First-principles data

| crystal | system | functional | remark | E(adsorbed products) − E(separated reactants), with the surface annealed [eV] |
|---|---|---|---|---|
| OH-terminated monoclinic HfO2(-111) (2.3 terminal and 2.3 bridging OH nm⁻²) | reaction O-H* + Ru(dmbd)(CO)3 → O-Ru(CO)3(dmbd·H)* (Ru(dmbd)(CO)3 = tricarbonyl(2,3-dimethylbutadiene)ruthenium), 1.31 nm² cell | HSE06-D3(BJ)//r2SCAN+rVV10 | not checked against measurements | -0.44 |